{"formula": "Zr₄PdAu(110) surface", "sg": "P4/mmm, tetragonal", "case": "7.0 Å slab", "xc": "PBEsol", "density of electronic states g(E) within roughly 0.2 eV on either side of the Fermi level [states/eV per atom]": 1.595}
{"formula": "ordered Hf₀.₅Zr₀.₅Cu₃(112̄0) surface", "sg": "R3̄, rhombohedral", "case": "7.4 Å slab", "xc": "r²SCAN+D3(BJ)-ATM", "density of electronic states g(E) within roughly 0.2 eV on either side of the Fermi level [states/eV per atom]": 0.477}
{"formula": "V₂Mo(110) surface", "sg": "I4/mmm, tetragonal", "case": "10.6 Å slab", "xc": "HSE06", "density of electronic states g(E) within roughly 0.2 eV on either side of the Fermi level [states/eV per atom]": 0.767}
{"formula": "LaY₄Al₂", "case": "(112̄0)-oriented slab, thickness ≈ 8 Å, indices referred to the ordered cell, Ga substituted for the outermost Al", "xc": "LDA", "density of electronic states g(E) within roughly 0.2 eV on either side of the Fermi level [states/eV per atom]": 1.259}
{"formula": "Zr₂CoGe₂(010) surface", "sg": "C2/m, monoclinic", "case": "3.9 Å slab", "xc": "r²SCAN+rVV10", "density of electronic states g(E) within roughly 0.2 eV on either side of the Fermi level [states/eV per atom]": 0.980}
{"formula": "NaFeP", "sg": "P4/nmm", "xc": "HSE06", "density of electronic states g(E) within roughly 0.2 eV on either side of the Fermi level [states/eV per atom]": 0.235}
{"formula": "Ca₅PdAu₄", "case": "(110)-oriented slab, thickness ≈ 8 Å, Li substituted for the outermost Au", "xc": "HSE06", "density of electronic states g(E) within roughly 0.2 eV on either side of the Fermi level [states/eV per atom]": 0.574}
{"formula": "VNbCSn(112̄0) surface", "sg": "P6̄m2, hexagonal", "case": "7.9 Å slab", "xc": "r²SCAN+D3(BJ)-ATM", "density of electronic states g(E) within roughly 0.2 eV on either side of the Fermi level [states/eV per atom]": 0.708}
{"formula": "La₃PtCu", "sg": "C2/m, monoclinic", "xc": "SG4", "density of electronic states g(E) within roughly 0.2 eV on either side of the Fermi level [states/eV per atom]": 1.004}
{"formula": "Pt2Al", "case": "(100) film, about 11 Å thick, with Ir for the outermost Pt", "xc": "HSE06", "density of electronic states g(E) within roughly 0.2 eV on either side of the Fermi level [states/eV per atom]": 0.385}
{"formula": "MnSi2", "sg": "I4/mmm", "xc": "LDA (VWN)", "density of electronic states g(E) within roughly 0.2 eV on either side of the Fermi level [states/eV per atom]": 0.355, "mean magnitude of the group velocity on the Fermi surface [10⁵ m/s]": 3.766, "DOS spin polarization near EF [%]": 53.81, "maximum site-projected spin moment [μ_B]": 0.940}
{"formula": "LaRhPdSbAs(100) surface", "sg": "P4/nmm, tetragonal", "case": "4.5 Å slab", "xc": "HSE06", "density of electronic states g(E) within roughly 0.2 eV on either side of the Fermi level [states/eV per atom]": 0.392}